YLuZn$_2$P$_2$O$_2$ (P2/m) / MACE-MPA-0+D3(BJ) (machine-learned potential) / Hill-averaged shear modulus G$_H$ 54.00 GPa / Young's modulus (Voigt–Reuss–Hill average) 139.2 GPa / largest normal-mode wavenumber at the simulation cell's Brillouin-zone center 468.9 cm^-1 / energy relative to the composition-weighted average of LuZnPO and YZnPO in their R$\bar{3}$m forms -4.256 meV atom⁻¹ / Voigt-Reuss-Hill Poisson ratio ν$_{VRH}$ 0.289 / aggregate compressional wave velocity V$_P$ 5.352 km s⁻¹
ordered Ga$_{0.4}$Al$_{0.6}$P$_{0.5}$Sb$_{0.5}$ (Cm) / MACE-MPA-0 (machine-learned potential) / Hill-averaged shear modulus G$_H$ 31.15 GPa / Young's modulus (Voigt–Reuss–Hill average) 80.36 GPa / Voigt-Reuss-Hill Poisson ratio ν$_{VRH}$ 0.290 / calculated Vickers hardness (empirical relation) 4.703 GPa
ordered Ta$_{0.75}$Nb$_{0.25}$NiSi (Pm) / SevenNet-l3i5 (machine-learned potential) / Hill-averaged shear modulus G$_H$ 77.25 GPa / Young's modulus (Voigt–Reuss–Hill average) 206.4 GPa / largest normal-mode wavenumber at the simulation cell's Brillouin-zone center 395.1 cm^-1 / energy relative to the composition-weighted average of NbNiSi and TaNiSi in their Pnma forms -1.303 meV atom⁻¹ / Voigt-Reuss-Hill Poisson ratio ν$_{VRH}$ 0.336 / aggregate compressional wave velocity V$_P$ 5.587 km s⁻¹
AlInGa4Te3S3 (Cm) / PET-OMat-S+D3(BJ) (machine-learned potential) / Hill-averaged shear modulus G$_H$ 17.29 GPa / Young's modulus (Voigt–Reuss–Hill average) 42.69 GPa / largest normal-mode wavenumber at the simulation cell's Brillouin-zone center 435.4 cm^-1 / energy relative to the composition-weighted average of In$_2$Ga$_4$Te$_3$S$_3$ and Al$_2$Ga$_4$Te$_3$S$_3$ in their Cm forms -15.96 meV atom⁻¹ / Voigt-Reuss-Hill Poisson ratio ν$_{VRH}$ 0.235
Ta$_9$Nb$_2$ (C2/m) / PET-OMAD-S (machine-learned potential) / Hill-averaged shear modulus G$_H$ 23.47 GPa / Young's modulus (Voigt–Reuss–Hill average) 67.31 GPa / Voigt-Reuss-Hill Poisson ratio ν$_{VRH}$ 0.434 / aggregate compressional wave velocity V$_P$ 3.607 km s⁻¹ / v$_t$ (polycrystal) 1.230 km s⁻¹ / Debye temperature from elastic constants 159.9 K
Co$_3$Ni$_2$AgAl$_{15}$ (Cm) / MACE-MPA-0 (machine-learned potential) / Hill-averaged shear modulus G$_H$ 39.26 GPa / Young's modulus (Voigt–Reuss–Hill average) 104.2 GPa / largest normal-mode wavenumber at the simulation cell's Brillouin-zone center 301.2 cm^-1 / energy relative to the composition-weighted average of CoNiAl$_5$ and CoAgAl$_5$ in their R3m forms 12.00 meV atom⁻¹ / Voigt-Reuss-Hill Poisson ratio ν$_{VRH}$ 0.327 / aggregate compressional wave velocity V$_P$ 5.889 km s⁻¹
LaCoBC (Cc) / MACE-MPA-0 (machine-learned potential) / Hill-averaged shear modulus G$_H$ 57.13 GPa / Young's modulus (Voigt–Reuss–Hill average) 151.5 GPa / largest normal-mode wavenumber at the simulation cell's Brillouin-zone center 1112 cm^-1 / energy relative to the composition-weighted average of LaCoC$_2$ and LaCoB$_2$ in their Cc forms -45.20 meV atom⁻¹ / Voigt-Reuss-Hill Poisson ratio ν$_{VRH}$ 0.326 / aggregate compressional wave velocity V$_P$ 5.825 km s⁻¹
Cu4Mg2SiGeSe7S (Pm) / PET-OMAD-S+D3(BJ) (machine-learned potential) / Hill-averaged shear modulus G$_H$ 21.05 GPa / Young's modulus (Voigt–Reuss–Hill average) 57.44 GPa / largest normal-mode wavenumber at the simulation cell's Brillouin-zone center 470.7 cm^-1 / energy relative to the composition-weighted average of Cu$_4$Mg$_2$SiGeS$_8$ and Cu$_4$Mg$_2$SiGeSe$_8$ in their Amm2 forms -0.747 meV atom⁻¹ / Voigt-Reuss-Hill Poisson ratio ν$_{VRH}$ 0.364 / aggregate compressional wave velocity V$_P$ 4.459 km s⁻¹
Ca$_2$ScAgTe$_4$ (P2/m) / PET-OMAD-S (machine-learned potential) / Hill-averaged shear modulus G$_H$ 24.02 GPa / Young's modulus (Voigt–Reuss–Hill average) 61.95 GPa / Voigt-Reuss-Hill Poisson ratio ν$_{VRH}$ 0.290 / aggregate compressional wave velocity V$_P$ 3.850 km s⁻¹ / v$_t$ (polycrystal) 2.095 km s⁻¹ / Debye temperature from elastic constants 228.6 K
Sc$_2$AsPO$_8$ (Amm2) / SevenNet-l3i5 (machine-learned potential) / Hill-averaged shear modulus G$_H$ 48.85 GPa / Young's modulus (Voigt–Reuss–Hill average) 121.7 GPa / largest normal-mode wavenumber at the simulation cell's Brillouin-zone center 1052 cm^-1 / energy relative to the composition-weighted average of ScPO$_4$ and ScAsO$_4$ in their Cmcm forms 6.216 meV atom⁻¹ / Voigt-Reuss-Hill Poisson ratio ν$_{VRH}$ 0.245 / aggregate compressional wave velocity V$_P$ 6.428 km s⁻¹
HfSb (P2$_1$3) / PET-OMat-S (machine-learned potential) / Hill-averaged shear modulus G$_H$ 43.99 GPa / Young's modulus (Voigt–Reuss–Hill average) 116.1 GPa / c$_{11}$ 195.9 GPa / c$_{12}$ 62.93 GPa / c$_{44}$ 33.17 GPa / Voigt-Reuss-Hill Poisson ratio ν$_{VRH}$ 0.320
VNi12Ga3 (P4/mmm) / MACE-MPA-0 (machine-learned potential) / Hill-averaged shear modulus G$_H$ 89.90 GPa / Young's modulus (Voigt–Reuss–Hill average) 232.1 GPa / c$_{11}$ 264.3 GPa / c$_{12}$ 146.8 GPa / c$_{13}$ 146.2 GPa / c$_{33}$ 259.0 GPa
TiRhP (F$\bar{4}$3m) / DFT (PBEsol) / Hill-averaged shear modulus G$_H$ 64.74 GPa / Young's modulus (Voigt–Reuss–Hill average) 174.3 GPa / c$_{11}$ 244.2 GPa / c$_{12}$ 161.2 GPa / c$_{44}$ 87.27 GPa / Voigt-Reuss-Hill Poisson ratio ν$_{VRH}$ 0.346
SrWO4 (P2/c) / DFT (PBEsol) / Hill-averaged shear modulus G$_H$ 38.45 GPa / Young's modulus (Voigt–Reuss–Hill average) 100.6 GPa / Voigt-Reuss-Hill Poisson ratio ν$_{VRH}$ 0.309 / aggregate compressional wave velocity V$_P$ 4.535 km s⁻¹ / v$_t$ (polycrystal) 2.386 km s⁻¹ / Debye temperature from elastic constants 331.6 K
Fe$_2$PtCo$_6$ (C2/m) / EAM (force field) / Hill-averaged shear modulus G$_H$ 40.20 GPa / Young's modulus (Voigt–Reuss–Hill average) 112.0 GPa / largest normal-mode wavenumber at the simulation cell's Brillouin-zone center 299.1 cm^-1 / Voigt-Reuss-Hill Poisson ratio ν$_{VRH}$ 0.393 / aggregate compressional wave velocity V$_P$ 4.623 km s⁻¹ / v$_t$ (polycrystal) 1.944 km s⁻¹
CsCuZnSe$_2$ (Cmme) / DFT (PBEsol) / Hill-averaged shear modulus G$_H$ 11.28 GPa / Young's modulus (Voigt–Reuss–Hill average) 29.17 GPa / Voigt-Reuss-Hill Poisson ratio ν$_{VRH}$ 0.293
Cs2SrMnBr6 (P-3m1) / DFT (PBEsol) / Hill-averaged shear modulus G$_H$ 5.49 GPa / Young's modulus (Voigt–Reuss–Hill average) 13.81 GPa / c$_{11}$ 19.48 GPa / c$_{12}$ 6.41 GPa / c$_{13}$ 2.43 GPa / c$_{33}$ 23.95 GPa
In3Al2N3P2 (Cm) / DFT (PBEsol) / Hill-averaged shear modulus G$_H$ 50.02 GPa / Young's modulus (Voigt–Reuss–Hill average) 130.4 GPa / Voigt-Reuss-Hill Poisson ratio ν$_{VRH}$ 0.304 / calculated Vickers hardness (empirical relation) 7.553 GPa / aggregate compressional wave velocity V$_P$ 5.941 km s⁻¹ / v$_t$ (polycrystal) 3.153 km s⁻¹
1T-platinum disulphide (P$\bar{3}$m1) / rVV10 / Hill-averaged shear modulus G$_H$ 36.16 GPa / Young's modulus (Voigt–Reuss–Hill average) 88.59 GPa / c$_{11}$ 193.7 GPa / c$_{12}$ 58.14 GPa / c$_{13}$ 30.12 GPa / c$_{33}$ 34.40 GPa
ZnSnCSe (I212121) / PET-OMat-S (machine-learned potential) / Hill-averaged shear modulus G$_H$ 38.37 GPa / Young's modulus (Voigt–Reuss–Hill average) 97.85 GPa / Voigt-Reuss-Hill Poisson ratio ν$_{VRH}$ 0.275
Y$_2$Pt$_3$Al (P6$_3$/mmc) / PET-OMAD-S (machine-learned potential) / Hill-averaged shear modulus G$_H$ 59.47 GPa / Young's modulus (Voigt–Reuss–Hill average) 155.9 GPa / c$_{11}$ 239.3 GPa / c$_{12}$ 80.48 GPa / c$_{13}$ 89.37 GPa / c$_{33}$ 239.8 GPa
ordered GaP$_{0.5}$Sb$_{0.5}$ (Pmc2$_1$) / MACE-MPA-0 (machine-learned potential) / Hill-averaged shear modulus G$_H$ 36.38 GPa / Young's modulus (Voigt–Reuss–Hill average) 92.07 GPa / Voigt-Reuss-Hill Poisson ratio ν$_{VRH}$ 0.265 / calculated Vickers hardness (empirical relation) 5.494 GPa / aggregate compressional wave velocity V$_P$ 4.848 km s⁻¹ / v$_t$ (polycrystal) 2.740 km s⁻¹
ordered In$_{0.6}$Ga$_{0.4}$P$_{0.8}$Sb$_{0.2}$ (R3m) / PET-OMAD-S (machine-learned potential) / Hill-averaged shear modulus G$_H$ 26.26 GPa / Young's modulus (Voigt–Reuss–Hill average) 68.96 GPa / c$_{11}$ 96.50 GPa / c$_{12}$ 43.85 GPa / c$_{13}$ 37.46 GPa / c$_{33}$ 123.6 GPa
Ni$_2$CuAl (R$\bar{3}$m) / EAM (force field) / Hill-averaged shear modulus G$_H$ 38.21 GPa / Young's modulus (Voigt–Reuss–Hill average) 98.24 GPa / c$_{11}$ 142.4 GPa / c$_{12}$ 49.63 GPa / c$_{13}$ 32.60 GPa / c$_{33}$ 173.1 GPa